First-principles data

We ran SOGGA on W2V2SSe7 in P3m1, trigonal and found that its density of states within about 0.4 eV of the Fermi energy is 0.340 states/eV per atom, its DOS spin polarization near E_F is -14.78 % and its largest single-site spin moment (m_max) is 0.804 μB.
We ran r2SCAN+D3(BJ) on AuInF5 in P4/n, tetragonal (remark: doubtful: differences from other cells or methods may come from unequal k-meshes, smearings or other settings) and found that its density of states within about 0.4 eV of the Fermi energy is 0.176 states/eV per atom.
We ran r2SCAN+D3(BJ) on TaTe2 in P-6m2, hexagonal and found that its density of states within about 0.4 eV of the Fermi energy is 0.685 states/eV per atom.
When Ag3VSe4 in Imm2, orthorhombic is calculated with vdW-DF-cx, the density of states within about 0.4 eV of the Fermi energy is 0.317 states/eV per atom, the DOS spin polarization near E_F is -6.47 % and the largest single-site spin moment (m_max) is 0.651 μB.
We ran r2SCAN meta-GGA on Fe5Co6Pb in Immm (on the lattice of Fe5Co6Ga) and found that its density of states within about 0.4 eV of the Fermi energy is 0.449 states/eV per atom, its DOS spin polarization near E_F is -39.78 % and its largest single-site spin moment (m_max) is 3.092 μB.
When C4N5S3 in P-1, triclinic (at 3 gigapascals) is calculated with r2SCAN+D3(BJ), the density of states within about 0.4 eV of the Fermi energy is 0.153 states/eV per atom.
When UOsGa5 in P4/mmm, tetragonal is calculated with GGA-PBEsol, the density of states within about 0.4 eV of the Fermi energy is 0.804 states/eV per atom and the largest single-site spin moment (m_max) is 1.574 μB.
We ran DFT-LDA on CaVS3 in Pnma, orthorhombic and found that its density of states within about 0.4 eV of the Fermi energy is 0.541 states/eV per atom, its DOS spin polarization near E_F is 82.27 % and its largest single-site spin moment (m_max) is 1.305 μB.